compound	space group	method	calculated smallest direct gap [eV]
CdIn4P4S	R3m	r²SCAN	0.918